Simulation summary

NaLiTiCrSe4 (P2/m), 1 + 1 superlattice | MACE-MPA-0 (machine-learned potential) | volume: 20 A^3/atom